Crystal	Symmetry	System	Functional	Remark	Magnetization M [μB per atom]	lab value
Fe5Sb4	I4/m	-	r²SCAN	-	1.24	-
monoclinic BaV2MoO8	C2/m	-	r²SCAN	-	0.17	-
CaCoTeO5	C2/c	-	GGA-PBEsol	-	0.38	-
cubic GdSc3Cu16Ga4	P-43m	-	BEEF-vdW	-	0.29	-
monoclinic MnBiS2Br	C2/m	-	HISS	not the ground state	1.00	-
tetragonal Ni3Cu (110) surface	P4/mmm	3.5 Å film	HSE	doubtful: the run may have ended in a false, metastable or unconverged electronic or spin state	0.59	-
Co2Ni3	I4/mmm	(110) surface, 5.2 Å film	r²SCAN	-	1.24	-
C1b MnRhSb	-	-	vdW-DF2	-	1.06	saturation moment per atom 1.21 μB (C1_b half-Heusler)